Computed values

We ran ωB97M(2) with measured sublimation enthalpies and rev-vdW-DF2's formation energy of the solid on the reaction WOCl4(g) + 7 SiHCl3(g) → WSi2(s) + 4 SiCl4(g) + SiCl3OH(g) + 6 HCl(g) (remark: the same calculation in ωB97M-V missed its lab check) and found that its reaction enthalpy at 298 K is 0.47 eV. When Lu-doped rocksalt AlN with 25% of the cation sites substituted (σ = 0, single SQS configuration, Al36Lu12N48) is calculated with r2SCAN+rVV10 (remark: not checked against measurements), the lattice constant a is 4.259 Å. We ran ωB97M-V/SMD//B3LYP-D4 on the third transition state in the aqueous cleavage of the Si-O bond of Si(OH)2F-OSi(OH)3 (a cluster model of SiO2) by water (helped by H2SO4) (3 further explicit waters, etchant at 1 mol/L, its parts already together, associative path; at this point: H transfer) and found that its Si-O Wiberg bond order (bond to the leaving group) is 0.43, its intrinsic atomic orbital charge on the central Si is 1.94 e and its intrinsic atomic orbital charge on the leaving O is -0.92 e. We ran transition-state theory on ωB97M-V//r2SCAN+rVV10 on the reaction O-H* + MoO2Cl2 → O-MoO2Cl* + HCl at a full inhibitor layer of (dimethylamino)trimethylsilane (bound by SiMe3(NMe2) + H* → SiC3H9* + C2H7N; 2.7 per nm²) on amorphous Al2O3 with 7.2 OH per nm² (1.11 nm² cell, gas at 10 Pa) (remark: not checked against measurements; one patch of a glass that a learned potential made; the slab has a lower form; with estimated vibrations) and found that its log10 of the net rate per site in s⁻¹, ignoring competing reactions (250 °C) is -2.5, its log10 of the net rate per site in s⁻¹, ignoring competing reactions (400 °C) is -2.1 and its log10 of the net rate per site in s⁻¹, ignoring competing reactions (550 °C) is -1.9. When one Cl2 molecule in OSG network (SiCOH) of composition Si27C18O45H54 with 1.5 silicon atoms per CH3 group (one amorphous cell, at the diffusion path's bottleneck, nearest atom 1.84 Å from its center in the gas-free matrix, minimum penetrant–matrix distance Cl–H 2.53 Å) is calculated with PBE0-D3(BJ) on r2SCAN+rVV10 geometries (remark: not checked against measurements; the glass is a bond-switching model; for the intact gas, which may also react with the glass; a lower path may be missing), the barrier to permeation (highest point of the easiest path through the glass, relative to the free gas) is 0.40 eV and the barrier to diffusion (highest point of the easiest path through the glass, relative to the lowest site) is 0.82 eV. We ran r2SCAN on a Ga atom (with a share of the trapped electrons; neighbours O at 1.92, 1.92 and 1.93 Å; H at 2.15 Å; nearest metal Ga at 2.44 Å; 1.54 Å from the defect) at an O vacancy holding one H (charge -1; as H on metal; the missing O was bonded to 3 Ga; nearest metals Ga at 1.5 Å, Ga at 1.7 Å, Ga at 1.9 Å, Ga at 3.3 Å and Ga at 3.5 Å) in amorphous gallium zinc oxide with an atomic Ga:Zn ratio of 5:1 (remark: such values missed their lab check; a learned potential made the glass; metals trap two of the electrons, and in HSE06 such forms are almost never as stable as charge +1) and found that its quadrupole coupling C_Q of ⁷¹Ga is -30.4 MHz and its field-gradient asymmetry η is 0.08. When gaseous TaCl5(OH2)⁻ (doublet, anion of: aquapentachlorotantalum) is calculated with ωB97X-D3(BJ), the largest Cl-Ta-O angle is 170 degrees. When the reaction [C3H8Si]H* + RuO4 → [C3H8Si]ORuO2(OH)* at a full inhibitor layer of (dimethylamino)trimethylsilane (bound by SiMe3(NMe2) + H* → SiC3H9* + C2H7N; 0.7 per nm²) on methylated amorphous SiO2 (a model of SiOCH), with 2.8 Si-CH3 and 1.4 OH per nm² (1.45 nm² cell) is calculated with rev-vdW-DF2//r2SCAN+rVV10 (remark: not checked against measurements; an unconfirmed saddle; one patch of a glass that a learned potential made; the slab may have a lower form), the transition-state energy (relative to the separated reactants) is 0.82 eV and the activation barrier (from the adsorbed state) is 1.30 eV. We ran rev-vdW-DF2 on the Br-transfer step from adsorbed SiH2Br to the Mo(321) surface, SiH2Br* → SiH2* + Br* (remark: this method missed its lab check) and found that its activation barrier from the adsorbed reactant is 0.12 eV. We ran PBEsol on nickel monosilicide (Pnma, orthorhombic) (MnP structure with b < a < c, under uniaxial tensile stress in the [001] direction) (remark: not well converged with the k-mesh, so an early peak may not be real) and found that its true tensile stress (at 6.2% tensile strain) is 6.38 GPa, its true tensile stress (at 7.5% tensile strain) is 7.70 GPa and its true tensile stress (at 10% tensile strain) is 10.9 GPa. When *Hf(NH2)I2 → *Hf(NH)I2 + *H on the Hf/N-terminated HfN(100) facet is calculated with optB88-vdW//rev-vdW-DF2 (remark: the same calculation in rev-vdW-DF2 missed its lab check; the program warned about an electronic state; the barrier may be too low, as DFT didn't follow the whole path), the activation barrier from the adsorbed reactant is 0.66 eV. We ran r2SCAN+rVV10 on BCl3 on wurtzite ZnO(0001) hydroxylated with 5.6 bridging OH per square nanometre (molecular adsorption, coverage 0.92 nm⁻²) (remark: the slab has an unscreened polarization field; at best metastable, as a reacted form is lower in r2SCAN+rVV10; a bond of the surface opens) and found that its deformation energy of the surface is 2.47 eV, its deformation energy of the adsorbate is 2.75 eV, its interaction energy of the deformed adsorbate and surface is -8.05 eV, its nonlocal dispersion term of the adsorption energy is -0.35 eV, its zero-point energy change on adsorption is 0.02 eV and its highest harmonic wavenumber of the adsorbate is 1254 cm-1. We ran r2SCAN+rVV10 on the etch step *CuBr + *Br → CuBr2(g) (the Cu is an adatom, and takes Br from the terrace) on Cu(111) with 4.6×10¹⁴ Br/cm² on its terrace (simulation cell with a 0.88 nm² cross-section parallel to the surface) (remark: not checked against measurements; the saddle may be that of another motion) and found that its activation barrier is 0.10 eV and its reverse barrier (from the adsorbed products) is 0.46 eV. When the reaction Al(acac)Cl* → Al(acac)* + Cl* on Al/Co-terminated CoAl(110) (acac: acetylacetonate) is calculated with harmonic transition-state theory on RPBE//rev-vdW-DF2, the log10 of the backward rate constant in s⁻¹ (300 °C, per site at unit coverages) is 5.1. We ran scalar-relativistic MP2 on a free pair of neutral oxygen and lutetium atoms (lowest state identified, atoms colliding head-on, vs. initial relative kinetic energy) (remark: not checked against measurements) and found that its distance of closest approach (at 1000 eV) is 0.4707 Å and its distance of closest approach (at 3000 eV) is 0.3205 Å. We ran r2SCAN on Cu diffusion along the Σ9 (221)[1-10] symmetric tilt grain boundary in fcc Au (remark: this method missed its lab check; may depend on the cell's width) and found that its migration barrier of the Cu interstitial or interstitialcy (along [11-4]) is 0.92 eV. We ran optB88-vdW//rev-vdW-DF2 on the reaction TiCp(NH)Cl3* → TiCpCl3* + NH* on N/Ti-terminated TiN(100) (remark: the same calculation in rev-vdW-DF2 missed its lab check) and found that its activation barrier from the adsorbed reactant is 2.23 eV. We ran detailed balance with unit sticking on rev-vdW-DF2 on AlH(N(CH3)2)2 adsorbed on Al-terminated γ-TiAl(110) (remark: this method missed its lab check on binding energies) and found that its log10 of the desorption rate constant in s⁻¹ (200 °C) is -9.9, its log10 of the desorption rate constant in s⁻¹ (300 °C) is -4.7 and its log10 of the desorption rate constant in s⁻¹ (400 °C) is -1.1. When the homogeneous gas-phase silylation step MoF5 + Si2H6 → Mo(SiH3)F4 + SiH3F is calculated with ωB97X-D3(BJ), the Mo-F distance (reacting bond in the first reactant) is 1.81 Å, the Mo-F Mayer bond order (reacting bond in the first reactant) is 0.96, the Hirshfeld charge on the Mo in the first reactant is 1.08 e, the Si-Si distance (reacting bond in the second reactant) is 2.33 Å, the Si-Si Mayer bond order (reacting bond in the second reactant) is 0.95 and the Hirshfeld charge on the Si at the reaction site in the second reactant is 0.2 e. We ran ωB97M-V//ωB97X-D3(BJ) on the capture of a free electron by vapor-phase SiF2(OH)2 with dissociation to SiF2(OH)⁻ + OH (remark: not checked against measurements) and found that its thermochemical threshold energy at 0 K is 3.78 eV. We ran r2SCAN on hydrogen interstitial defect in a-In-Zn-O, In/Zn = 1/2 (structure 4, 156 atoms per cell) (remark: a learned potential made the glass; not checked against measurements; the RPA puts such levels lower in energy; the trap may ionise in a larger cell) and found that its transition level below conduction band (+1/-1, between each charge's most stable site) is -0.96 eV. We ran r2SCAN + T-matrix and Boltzmann transport on Sb-site Si (SiSb) in zinc-blende gallium antimonide (charge state -1, free-carrier scattering neglected, defect concentration 1 × 10²⁰ cm⁻³) (remark: this method missed its lab check on dopants that give free carriers; the defect's scattering is probably a little low) and found that its mean phonon-defect scattering rate (0.5 THz) is 0.035 ns⁻¹, its mean phonon-defect scattering rate (1 THz) is 0.67 ns⁻¹, its mean phonon-defect scattering rate (1.5 THz) is 7.6 ns⁻¹, its mean phonon-defect scattering rate (2 THz) is 35 ns⁻¹ and its mean phonon-defect scattering rate (3 THz) is 23 ns⁻¹. We ran ωB97X-D3(BJ) on gaseous SiCl3(acac)⁺ (doublet, in loosely held pieces, cation of: (acetylacetonato)trichlorosilane) and found that its Hirshfeld charge on the Si atom is 0.51 e, its least positive Hirshfeld charge on one Cl atom is 0.00 e, its most positive Hirshfeld charge on one Cl atom is 0.02 e, its Hirshfeld spin population on the Si atom is 0.01, its lowest Hirshfeld spin population on one Cl atom is 0.00 and its highest Hirshfeld spin population on one Cl atom is 0.92. When the B-H pair (B_Ge–H_i) in zinc-blende Si0.5Ge0.5 (F-43m, cubic) (an ordered alloy, charge -1, spin 1/2, about C3v symmetry, nucleus: Ge with 4 Si at 2.40 to 2.41 Å, 5.87 Å from the atom with the most spin, mean of 3 alike) is calculated with r2SCAN on HSE06 geometries (remark: this charge is never the stable one; probably depends on the cell's size; the isotropic part lacks core polarization), the isotropic ⁷³Ge hyperfine coupling a is -20.3 MHz and the axial ⁷³Ge hyperfine coupling b (A∥ = a + 2b) is -0.50 MHz. We ran ωB97M-V/C-PCM//B3LYP-D4 on the aqueous cleavage of the Si-N bond of Si(NH2)3-NHSiH3 (a cluster model of silicon nitride) by water (3 further explicit waters, in pure water, associative path) (remark: this method missed its lab check; ωB97M-V's Si-N barriers are far below those from measured etch rates) and found that its Gibbs energy barrier at 25 °C (largest rise from the reactants or any minimum reached first) is 80.5 kJ/mol and its log10 of the Eyring rate per bond in s⁻¹ (25 °C, in pure water) is -1.3. When Pca2_1 Hf0.5Zr0.5O2:Ge with 6.25% Ge on the cation sublattice and 1.56% uncompensated O vacancies on the O sublattice (fully relaxed (zero stress), one Hf15Zr15Ge2O63 SQS realization, single ferroelectric domain, Voigt axes 1 ∥ long lattice vector and 3 ∥ P counted from fluorite) is calculated with r2SCAN (remark: not checked against measurements), the elastic constant C11 is 325 GPa, the elastic constant C22 is 370 GPa, the elastic constant C33 is 363 GPa, the elastic constant C23 is 121 GPa, the elastic constant C13 is 93 GPa and the elastic constant C12 is 122 GPa. When the gas-phase dissociative ionization e⁻ + SiH2(NMe2)2 → SiH(NMe2)2 + H⁺ + 2 e⁻ is calculated with r2SCAN-D4//ωB97X-D3(BJ) (remark: not checked against measurements), the thermochemical threshold energy at 0 K is 17.30 eV. We ran B2GP-PLYP-D3(BJ)//ωB97X-D3(BJ) on the gas-phase dissociative ionization e⁻ + IrCp(NCMe) → IrCp⁺ + MeCN + 2 e⁻ (NCMe: acetonitrile) (remark: not checked against measurements) and found that its thermochemical threshold energy at 0 K is 8.25 eV. When gaseous AsMe3⁺ (doublet, cation of: trimethylarsine) is calculated with ωB97X-D3(BJ), the zero-point energy is 3.034 eV. We ran LDA on Pca2_1 ZrO2:Ge with 3.12% Ge on the cation sublattice and 3.12% uncompensated O vacancies on the O sublattice (σ = 0, single SQS configuration, Zr31GeO62) (remark: not checked against measurements) and found that its lattice constant a is 5.219 Å, its lattice constant b is 5.010 Å and its lattice constant c is 5.039 Å. We ran r2SCAN+rVV10 on acetic acid adsorbed on Si(111), with one Cl on each top Si atom (molecular adsorption, coverage 0.87 nm⁻²) and found that its net Bader charge on the adsorbate is 0.00 e and its vacuum level shift on adsorption is -0.07 eV. When Nb at the coincidence interface of Mo(110) with TiN(001) (one solute atom per 0.84 nm², matched at 12:10 surface cells, rotated by 26.2°, TiN strained by -1.9% and -4.1%) is calculated with r2SCAN (remark: this method missed its lab check; an idealized interface, with no sites tried inside the TiN; may not be fully relaxed; the fracture surfaces are metastable), the Rice-Wang change in the work of separation per solute atom (negative if embrittling) (solute on the Mo fracture surface) is -0.01 eV and the change in the work of separation per area (solute on the Mo fracture surface) is 0.00 J/m².